DFT results

Mg2Ag2Sn [P4/mbm] | r2SCAN meta-GGA | states at the Fermi level 0.31 per eV per atom
Sr2Ag3In4Ga [P-4m2] | r2SCAN meta-GGA | nearest neighbours (Ag–In) 2.73 Å | nearest neighbours (In–Ga) 2.78 Å | nearest neighbours (Sr–Ag) 3.53 Å
ScZr2Ni4Ge4 [Immm] | r2SCAN meta-GGA | nearest neighbours (Ni–Ge) 2.39 Å | nearest neighbours (Sc–Ge) 2.76 Å | nearest neighbours (Zr–Ni) 2.83 Å
Sc3ZrPt4 [I4/mmm] | r2SCAN meta-GGA | field gradient Vzz (Zr) -0.59 ×10²¹ V/m² | field gradient's asymmetry (Zr) 0.00 | quadrupole coupling size (Zr) 2.52 MHz | highest NQR line (Zr) 0.756 MHz
VFeCoNi [Pmmm] | r2SCAN meta-GGA | volume 11.3 Å³ per atom
Sc8IrGa2 [C2/m] | r2SCAN meta-GGA | mean Bader charge (Sc) 1.19 e | mean Bader charge (Ir) -3.98 e | mean Bader charge (Ga) -2.78 e
V2Ru3Pt3 [Pmmm] | r2SCAN meta-GGA | colour CIELAB (L*) 87 | colour CIELAB (a*) -1 | colour CIELAB (b*) -1 | colour CIELAB (C*) 2
AlTa4Te6Se2 [Imm2] | r2SCAN+rVV10 | calculated band gap 0.20 eV
RbLaSi(CN2)4 [I-4] | r2SCAN meta-GGA | electrons per atom (filled shells, Rb 4p) 6.0 | band centre from the valence band top (filled shells, Rb 4p) -9.89 eV | electrons per atom (filled shells, La 5d) 1.3 | band centre from the valence band top (filled shells, La 5d) -3.47 eV | electrons per atom (filled shells, La 4f) 0.2 | band centre from the valence band top (filled shells, La 4f) -2.25 eV
PrCu4Al8 [I4/mmm] | r2SCAN meta-GGA | bulk modulus 111 GPa
La4Ni2Rh [Fdd2] | r2SCAN meta-GGA | formation energy -0.39 eV per atom
Ag4Sn3Te8 [R-3m] | r2SCAN+rVV10 | unscreened plasma energy of free electrons 2.25 eV | least unscreened plasma energy over polarisations 1.97 eV | lowest plasmon 14.20 eV | sunlight absorbed by an opaque piece 63 % | daylight through a 10 nm film 46 % | width of hyperbolic range 0.00 eV